DFT results

Within r2SCAN + spin-orbit coupling, scandium(III) sulfide (Sc2S3) (C2/c) is found to have an intrinsic Seebeck coefficient at 600 K of -316 μV/K.
Ca2Ga2Se2S3 (P-3m1) was studied in HSE06 + spin-orbit coupling, where its Sa (undoped, 900 K) equals -798 μV/K and its intrinsic Seebeck coefficient along the c axis at 900 K equals -965 μV/K.
3R-CaGe2 (R-3m) was studied in HSE06 + spin-orbit coupling, where its Sa (undoped, 300 K) equals -32 μV/K, its Sa (undoped, 600 K) equals -56 μV/K, its Sa (undoped, 900 K) equals -73 μV/K, its intrinsic Seebeck coefficient along the c axis at room temperature equals -15 μV/K, its intrinsic Seebeck coefficient along the c axis at 600 K equals -23 μV/K and its intrinsic Seebeck coefficient along the c axis at 900 K equals -24 μV/K.
intermetallic BaMg2Sn2 (P4/nmm) was studied in r2SCAN + spin-orbit coupling (remark: The undoped crystal's own electrons and holes change the coefficient by 10 μV/K or more up to 10²¹ per cm³ at 300 K, up to 10²¹ at 600 K and up to 10²¹ at 900 K, and the second set's often at heavier doping and lower temperature too. Those values, of which some even have their sign reversed, hang on the overlap, and on giving electrons and holes the same relaxation time. r2SCAN can close a real gap. HSE06 gives these bands no gap), where its Sa (undoped, 900 K) equals -1 μV/K, its intrinsic Seebeck coefficient along the c axis at room temperature equals 12 μV/K, its intrinsic Seebeck coefficient along the c axis at 600 K equals 22 μV/K and its intrinsic Seebeck coefficient along the c axis at 900 K equals 28 μV/K.
Cu2InGaSe4 (I-42m) was studied in HSE06 + spin-orbit coupling, where its Sa (undoped, 600 K) equals -473 μV/K, its Sa (undoped, 900 K) equals -304 μV/K, its intrinsic Seebeck coefficient along the c axis at 600 K equals -486 μV/K and its intrinsic Seebeck coefficient along the c axis at 900 K equals -313 μV/K.
the magnesium beryllium tin arsenide MgBeSn2As4 (I-4) was studied in HSE06 + spin-orbit coupling, where its intrinsic Seebeck coefficient along the c axis at 600 K equals -178 μV/K.
Ba4BiOSb (I4mm) was studied in r2SCAN + spin-orbit coupling (remark: The undoped crystal's own electrons and holes change the coefficient by 10 μV/K or more up to 10¹⁹ per cm³ at 900 K, and the second set's often at heavier doping and lower temperature too. Those values hang on the gap, and on giving electrons and holes the same relaxation time. r2SCAN usually makes a gap too narrow. HSE06 gives these bands a gap of 0.70 eV), where its Sa (undoped, 600 K) equals -2 μV/K.
the zirconium oxide Zr6O11 (Pmm2) was studied in r2SCAN + spin-orbit coupling (remark: The undoped crystal's own electrons and holes change the coefficient by 10 μV/K or more up to 10¹⁸ per cm³ at 600 K and up to 10¹⁹ at 900 K, and the second set's often at heavier doping and lower temperature too. Those values hang on the gap, and on giving electrons and holes the same relaxation time. r2SCAN usually makes a gap too narrow. HSE06 gives these bands a gap of 1.15 eV), where its Sa (undoped, 300 K) equals 318 μV/K and its b-axis Seebeck coefficient αb (undoped, T = 300 K) equals -526 μV/K.
AgAuSe3Te (P21/m) was studied in r2SCAN + spin-orbit coupling (remark: The undoped crystal's own electrons and holes change the coefficient by 10 μV/K or more up to 10¹⁹ per cm³ at 300 K, up to 10²⁰ at 600 K and up to 10²⁰ at 900 K, and the second set's often at heavier doping and lower temperature too. Those values hang on the overlap, and on giving electrons and holes the same relaxation time. r2SCAN can close a real gap. HSE06 gives these bands a gap of 0.28 eV), where its S (undoped, second-best conducting axis, 900 K) equals 65 μV/K.
Within HSE06 + spin-orbit coupling, half-Heusler IrSbTi is found to have an intrinsic Seebeck coefficient at 900 K of 81 μV/K.
Within r2SCAN + spin-orbit coupling, LaSeF (P63/mmc) is found to have a Sa (undoped, 900 K) of -356 μV/K and an intrinsic Seebeck coefficient along the c axis at 900 K of -439 μV/K.
Cu2Se5Te2 (C2/m) was studied in r2SCAN + spin-orbit coupling (remark: The undoped crystal's own electrons and holes change the coefficient by 10 μV/K or more up to 10²¹ per cm³ at 300 K, up to 10²¹ at 600 K and up to 10²¹ at 900 K, and the second set's often at heavier doping and lower temperature too. Those values hang on the overlap, and on giving electrons and holes the same relaxation time. r2SCAN can close a real gap), where its Seebeck coefficient α without doping (third most conductive axis, T = 300 K) equals 2 μV/K, its Seebeck coefficient α without doping (third most conductive axis, T = 600 K) equals 3 μV/K and its Seebeck coefficient α without doping (third most conductive axis, T = 900 K) equals 8 μV/K.
Within r2SCAN + spin-orbit coupling, S4Sn5Te (C2/m) (remark: The undoped crystal's own electrons and holes change the coefficient by 10 μV/K or more up to 10¹⁹ per cm³ at 300 K, up to 10¹⁹ at 600 K and up to 10²⁰ at 900 K, and the second set's often at heavier doping and lower temperature too. Those values hang on the gap, and on giving electrons and holes the same relaxation time. r2SCAN can close a real gap. HSE06 gives these bands no gap) is found to have an intrinsic S(600 K) along the σ_max axis of -5 μV/K and an intrinsic S(900 K) along the σ_max axis of 10 μV/K.
Within HSE06 + spin-orbit coupling, Ge4SeS3 (Pm) is found to have a Seebeck coefficient α without doping (third most conductive axis, T = 600 K) of 85 μV/K.
Ba3P6Si4 (P21/m) was studied in r2SCAN + spin-orbit coupling (remark: The undoped crystal's own electrons and holes change the coefficient by 10 μV/K or more up to 10¹⁹ per cm³ at 900 K, and the second set's often at heavier doping and lower temperature too. Those values hang on the gap, and on giving electrons and holes the same relaxation time. r2SCAN usually makes a gap too narrow. HSE06 gives these bands a gap of 1.08 eV), where its intrinsic Seebeck coefficient at room temperature equals -210 μV/K.
intermetallic ThGa2 (P6/mmm) was studied in HSE06 + spin-orbit coupling, where its Sa (undoped, 300 K) equals -36 μV/K, its Sa (undoped, 600 K) equals -61 μV/K, its Sa (undoped, 900 K) equals -70 μV/K, its intrinsic Seebeck coefficient along the c axis at room temperature equals -50 μV/K, its intrinsic Seebeck coefficient along the c axis at 600 K equals -86 μV/K and its intrinsic Seebeck coefficient along the c axis at 900 K equals -102 μV/K.